We ran PBEsol on a (100) slab of PtNiSi2 (Pmn21, orthorhombic) (5.2 Å slab) and found that its work function is 4.77 eV.